DFT results

r2SCAN+rVV10 gives Hg3GaAsSCl4 (P63mc) a volume of 27 Å³ per atom.
r2SCAN+D4 gives delafossite CuLaO₂ (R-3m, no. 166) a density of 5.42 g/cm³ and an energy above competing phases of 44 meV/atom.
PBE predicts that RhNb₆Ge (Pm-3, no. 200) has a density of 8.84 g/cm³, an energy above competing phases of 37 meV/atom, a cohesive energy of 6.69 eV/atom and a states at Fermi level of 1.45 per eV per atom.
r2SCAN predicts that CH3NH3SnI3 (R3m) has an energy of formation of -0.4 eV per atom.
r2SCAN+rVV10 predicts that ScMnLiS₃ (P6₃22, no. 182) has a net moment of 0.0 μB per atom.
r2SCANh gives CuRhO₅P (C2/c, no. 15) an energy of formation of -1.6 eV per atom.
r2SCAN+D4 predicts that Y₂GeI₂ (P-3m1, no. 164) has a density of 5.06 g/cm³ and an energy above competing phases of -58 meV/atom.
r2SCAN predicts that SmCsO₂ (P6₃/mmc, no. 194) has a density of 6.68 g/cm³ and an energy above competing phases of -59 meV/atom.
r2SCAN+U predicts that CrLa₂O₄ (I4/m, no. 87) has a largest atomic moment of 2.84 μB, a magnetisation of 0.00 T and a lead of parallel spins over the best other order of -188 meV per magnetic atom.
r2SCAN predicts that TaMoBe4 (P-3m1) has a density of 7.93 g/cm³, a cohesive energy of 5.08 eV/atom and a states at Fermi level of 0.32 per eV per atom.
r2SCAN+U gives Mo₄K₂O₁₁ (Cc, no. 9) a density of 5.06 g/cm³.
r2SCAN predicts that Co₃Fe₂Th (P6/mmm, no. 191) has a density of 9.82 g/cm³, an energy above competing phases of 107 meV/atom, a cohesive energy of 5.00 eV/atom and a states at Fermi level of 0.57 per eV per atom.